DFT results

HSE06+D3(BJ) predicts that a 2D sheet of Pt2 Se10 Sn2 Ti1 (space group C2/m) (2-layer-thick film) has an ionization potential of 6.0 eV. DFT-PBEsol gives a C2 Si1 Ti1(11-20) slab (space group P3m1) (6.5 Å thick layer) an ionization potential of 4.3 eV. r²SCAN+D3(BJ) gives a 2D sheet of Mo1 Re1 S4 (space group Cm) (1 monolayer) an ionization potential of 4.9 eV. DFT-r2SCAN predicts that an ordered In0.4Al0.6P0.4As0.6(100) slab (space group C2) (9.1 Å thick layer) has an ionization potential of 4.8 eV. DFT-PBEsol gives a Mo1 N3 Y1(001) slab (space group C2/c) (8.6 Å thick layer) an ionization potential of 5.7 eV. r²SCAN+rVV10 gives a sheet of PdCl2 an ionization potential of 6.8 eV. HSEsol predicts that a Cl3 Cr1 Rb1(100) slab (space group C2/c) (12.0 Å thick layer) (remark: not the ground state) has an ionization potential of 5.3 eV. DFT-r2SCAN predicts that an ordered Ga0.4Al0.6N(010) slab (space group C2/m) (8.2 Å thick layer) has an ionization potential of 4.9 eV. DFT-PBEsol predicts that a sheet of Ca2MnBr6 has an ionization potential of 6.1 eV. DFT-r2SCAN gives a Te1 Zn1(100) slab (space group P42/mnm) (18.5 Å thick layer) an ionization potential of 5.6 eV. In the lab, Te1 Zn1 (phase not stated) shows an ionisation energy of 5.76 eV (photothreshold). r²SCAN+rVV10 gives a 2D sheet of Mo2 S6 Ti1 (space group Cm) (1 monolayer) an ionization potential of 6.4 eV. HSE12 gives a 2D sheet of ordered MoS0.5Te1.5 (remark: doubtful) an ionization potential of 5.7 eV. r²SCAN+D3(BJ)-ATM predicts that the (010) surface of K3Na2I5 (space group Immm) (13.7 Å film) has an ionization potential of 6.0 eV. DFT-PBEsol gives a thin film exposing the (11-20) face of Bi1 Li1 Sn3 Te5 (roughly 9 angstroms thick, using the ordered phase's crystallographic axes) an ionization potential of 4.5 eV. mBEEF predicts that a sheet of SiAs has an ionization potential of 6.0 eV. r²SCAN+rVV10 gives an ordered Mg0.4Cd0.6Se0.4Te0.6(010) slab (space group Imm2) (8.9 Å thick layer) an ionization potential of 5.8 eV.